First-principles data

According to r2SCAN+rVV10, the reaction Ga(CH3)3(g) → Ga(CH3)2* + CH3* (dissociative adsorption; Ga(CH3)2 goes to the N atom and CH3 to the Ga atom) at two bonded surface atoms (bare Ga and bare N) on clean GaN:In (10-10) (one In on the closest like outermost-layer site not bonded to the site of interest) (lateral cell area of 1.32 nm²) has a zero-point correction to the activation barrier (from the adsorbed state) of -0.02 eV, a zero-point correction to the transition-state energy (relative to the separated reactants) of 0.02 eV, a zero-point correction to the adsorption energy before reaction of 0.04 eV and a zero-point correction to the reaction energy (from the separated reactants to the product) of 0.07 eV.

According to LAK on r2SCAN geometries, an O atom (bonded to 2 In and 1 Zn; 3.54 Å from the defect) at an O vacancy (charge 0; the missing O was bonded to 1 In, 2 Ga and 1 Zn; nearest metals Ga at 1.5 Å, In at 1.9 Å, Zn at 2.0 Å, Ga at 2.4 Å and In at 3.2 Å) in amorphous indium gallium zinc oxide with an atomic ratio of In:Ga:Zn = 2:1:3 (remark: such values missed their lab check; a learned potential made the glass) has a quadrupole coupling C_Q of ¹⁷O of -4.18 MHz.

At the LC-ωPBE-D3(BJ)/SMD//B3LYP-D4 level, the cleavage of the Si–Si bond in the Si cluster model Si(SiH<sub>3</sub>)<sub>3</sub>-SiH<sub>3</sub> by HF in water (with 3 extra explicit water molecules and 1 M etchant, via a direct route with no adduct, other than the lowest route identified) (remark: this method missed its lab check) shows a Gibbs energy barrier at 25 °C (largest rise from the reactants or any minimum reached first) of 163.0 kJ/mol.

According to GGA-PBEsol, Al at the coincidence interface of Ru(0001) with Ti-terminated TiN(111) (one solute atom per 1.01 nm², matched at 16:13 surface cells, rotated by 13.9°, TiN strained by 0.3% and 0.3%) (remark: not checked against measurements; an idealized interface, with no sites tried inside the TiN) has a segregation energy from a substitutional site in bulk Ru (negative if bound) (most stable site) of -0.32 eV.

At the LAK on r2SCAN geometries level, an In atom (bonded to 5 O; 2.96 Å from the defect) at interstitial H (charge -1; as a hydroxyl; nearest metals Ga at 2.4 Å, In at 2.7 Å, In at 2.8 Å, Zn at 3.0 Å and In at 3.0 Å) in amorphous indium gallium zinc oxide with an atomic ratio of In:Ga:Zn = 1:1:2 (remark: such values missed their lab check, which had only other elements; a learned potential made the glass; it may ionize in a larger cell; metals trap two of the electrons, and in HSE06 such forms are almost never as stable as charge +1; includes a lasting rearrangement of the glass) shows a quadrupole coupling C_Q of ¹¹⁵In of -217 MHz.

According to B2GP-PLYP-D3(BJ)//ωB97X-D3(BJ), the gas-phase dissociative electron attachment e⁻ + SeH(SMe) → SeH + SMe⁻ (remark: not checked against measurements) has a thermochemical threshold energy at 0 K of 0.55 eV.

At the r2SCAN + defect scattering theory level, the point defect Ar<sub>Co</sub> in cobalt silicide CoSi<sub>2</sub> (#225) (remark: not checked against measurements) shows a residual resistivity in the dilute limit of 20.4 μΩ cm per at.%.

At the r²SCAN level, interstitial Cl at the 90° Shockley partial in Si (Fd-3m) (Burgers vector 1/6⟨112⟩, line along ⟨110⟩, glide plane (111), core structure: glide set, with the double-period reconstruction, one defect per 15.4 Å of line) (remark: this method missed its lab check) shows a binding energy to the dislocation (positive if they attract, Fermi level 0.07 eV above the valence band) of 1.77 eV and a binding energy to the dislocation (positive if they attract, Fermi level 0.59 eV above the valence band) of 1.77 eV.